Computed values

| Formula | Case | Theory | Result |
|---|---|---|---|
| reactant complex of the gas-phase reaction MoH2Cp2 + SiH(OSiH3)3 → MoH(Si(OSiH3)3)Cp2 + H2 | singlet; second reactant: a molecular model of a hydride; surface modeled: silica | ωB97X-D3(BJ) | H-H distance (bond that the reaction forms) 2.86 Å; H-H Mayer bond order (bond that the reaction forms) 0.00 |
| transition state of the gas-phase protolysis WH2Cp2 + CH3C(O)OH → WH(CH3C(O)O)Cp2 + H2 | singlet path | ωB97X-D3(BJ) | H-H distance (forming bond) 0.78 Å; H-H Mayer bond order (forming bond) 0.80 |
| reactant complex of the gas-phase protolysis NbH3Cp2 + HCOOH → NbH2(HCOO)Cp2 + H2 | singlet | ωB97X-D3(BJ) | H-H distance (bond that the reaction forms) 1.55 Å; H-H Mayer bond order (bond that the reaction forms) 0.10 |